Computed values

| Compound | Symmetry | Case | Theory | Remark | Result |
|---|---|---|---|---|---|
| first intermediate in the aqueous cleavage of the Si-O bond of Si(OH)3-OPO(OH)2 (a cluster model of phosphosilicate glass) by acid hydrolysis with H3O⁺ | - | 3 further explicit waters, etchant at 1 mol/L, associative path; at this point: adduct | ωB97M-V/SMD//B3LYP-D4 | - | Wiberg bond index of the Si–O bond to the leaving group 0.55; IAO charge on the central Si atom 1.90 e; leaving-oxygen IAO charge -0.97 e |
| reaction Al(C2H5)(acac)* → Al(acac)* + C2H5* on Al/Ni-terminated NiAl(110) | - | acac: acetylacetonate | harmonic transition-state theory on RPBE//rev-vdW-DF2 | - | base-10 logarithm of the forward reaction rate constant in s⁻¹ at 200 °C 4.9; base-10 logarithm of the forward reaction rate constant in s⁻¹ at 300 °C 6.2; base-10 logarithm of the forward reaction rate constant in s⁻¹ at 400 °C 7.1; common logarithm of the rate constant of the back reaction in s⁻¹ per site, at 300 °C and unit coverages 10.1 |
| thermal ALD of Ir on Ir(111) from Ir(EtCp)(cod), then O2, then NH3 | - | doses: 10 Pa for 2 s then 100 Pa for 10 s then 100 Pa for 10 s, with 5 s purges, cod: 1,5-cyclooctadiene | a mean-field microkinetic model on rev-vdW-DF2 (worse than guessing on published processes) | this model missed its lab check; the model has no sink for the precursor's carbon, so any that stays limits growth; no sign that the precursor is stable; rests on which adsorbates are assumed to crowd each other; the precursor may go on decomposing, so the real window may end far lower; the film may be impure; near this end, the outcome rests on a by-product's vapour pressure, which is very unsure; near this end, etching may be this functional's error | upper edge of the ALD window within the scanned range of 50 to 400 °C 350 °C |
| an interstitial O2 molecule in amorphous In-Ga-Zn oxide (In:Ga:Zn = 2:3:1) | - | mean over sites beside voids | DD-PBE0 | a learned potential made the glass; not checked against measurements, and a related check on crystals missed | defect correlation energy U_eff -0.12 eV |
| prereaction complex for gas-phase formation of RuH(C$_{6}$H$_{6}$)Cl from Ru(C$_{6}$H$_{6}$) and HCl by oxidative addition (OA) | - | triplet state | ωB97X-D3(BJ) (ωB97X-V for some structures) | - | entropy with respect to the infinitely separated reactants (298 K, 1 bar) -99.6 J/(mol K) |
| Ni6Si2B | P-62m | r2SCAN structure | HSE06 + Boltzmann transport with a constant mean free path | the same calculation in r2SCAN missed its lab check; so anisotropic that a polycrystal's value can lie far from the mean | apparent charge-carrier density from the modulus of the mean Hall constant at 295 K 6.68 ×10²² cm⁻³; Hall mobility per nm of mean free path at 295 K 0.819 cm2/V·s |
| Rh self-diffusion along the coincidence interface of Rh(111) with two sheets of graphene | - | near-coincidence match of 13:16 surface cells, in-plane rotation 13.9°, misfit accommodated by straining graphene -1.6% and -1.6% | r2SCAN+rVV10 | the same calculation in r2SCAN missed its lab check; an idealized interface | E$_{a}$ along [$\bar{1}$01], with any defect formation energy included 2.04 eV; E$_{a}$ along [1$\bar{2}$1], with any defect formation energy included 2.04 eV; activation energy difference relative to bulk diffusion, along the easiest direction -1.89 eV |
| BaAu$_{5}$ | P6/mmm | r2SCAN lattice parameters and atomic positions | HSE06 | - | average Fermi velocity 9.49 ×10⁵ m/s |
| electron-impact ion-pair formation of Ba⁺ and O⁻ from gas-phase BaO | - | - | r2SCAN-D4//ωB97X-D3(BJ) | not checked against measurements | thermodynamic threshold energy at 0 K 9.65 eV |
| SiO$_{2}$ (amorphous, 4.1 surface OH per nm²) | - | C atom (in C6H16HfN2; bonded to 3 H and N; one of 2 alike) of the adsorbed product of the step O-H* + O-Hf(NEtMe)3* → (O)2Hf(NEtMe)2* + HNEtMe (earlier: Hf(NEtMe)4 binds at O-H and loses NEtMe as HNEtMe), adsorbed at an areal density of 0.69/nm² | PBEsol ΔSCF on r2SCAN+rVV10 geometries | its lab check passed, but had no case like this; one small patch, and a learned potential made the glass; the surface is metastable, as it has a lower form; the product may have lower forms | binding energy E$_{b}$ of the carbon 1s level with respect to the vacuum level of the surface without adsorbates (calibrated to one measured line) 290.89 eV |
| InGaZnO4 | P2/m | Re on Ga's site, Ga and Zn ordered in rows, charge +3, spin 1/2, about Cs symmetry, nucleus: In with 6 O at 2.11 to 2.36 Å, 3.72 Å from the atom with the most spin, mean of 2 alike | HSE06 | - | N↑ − N↓ in the atom's Voronoi cell 0.001 electrons; p-orbital spin population in the atom's PAW sphere 0.001 electrons |
| lone Y atom on a one-layer-thick, defect-free h-BN membrane without a substrate | - | - | r2SCAN+rVV10 | not checked against measurements | permeation barrier across the sheet, referenced to the landing site 6.10 eV |
| reaction W(N(CH3)2)* → W* + N(CH3)2* on Si-terminated tetragonal WSi2(112) | - | - | r2SCAN+rVV10//rev-vdW-DF2 | this method puts whole depositions too far uphill | ΔE$_{rxn}$ (species adsorbed separately) 0.69 eV |
| amorphous InGaO_x (In/Ga = 1/5) | - | H atom (of a hydroxyl; nearest O at 0.978 and 1.90 Å; its O has Ga at 1.87 Å (which has 5 O), In at 2.19 Å (5 O)) at interstitial H (charge +1; as a hydroxyl; nearest metals Ga at 2.4 Å, Ga at 2.5 Å, In at 2.7 Å, Ga at 2.8 Å and Ga at 3.0 Å) | LAK on r2SCAN geometries | such values missed their lab check, which had only other elements; a learned potential made the glass | ²H QCC (C_Q) 0.255 MHz; quadrupole asymmetry parameter η 0.06 |
| gas-phase reaction SiH(OMe)3 → SiH(OMe)2 + OMe | - | - | a collision-limit estimate on CCSD(T)//PBE0-D3(BJ) | not checked against measurements | upper bound on log10(k∞/s⁻¹) at 200 °C -37.5; upper bound on log10(k∞/s⁻¹) at 300 °C -27.6; upper bound on log10(k∞/s⁻¹) at 400 °C -20.6 |
| InAl7N8 | Cm | Ru on Al's site, an ordered alloy, on the 4b site with 4 N neighbours at a mean 1.90 Å | DD-RSH-CAM | less sure for a partly filled d or f shell | (3+/2+) charge transition level above the VBM 0.36 eV; (3+/2+) charge transition level below the CBM 4.87 eV; (2+/1+) charge transition level above the VBM 1.16 eV; (2+/1+) charge transition level below the CBM 4.07 eV; (1+/0) charge transition level above the VBM 2.83 eV; donor ionization energy (1+/0) 2.40 eV |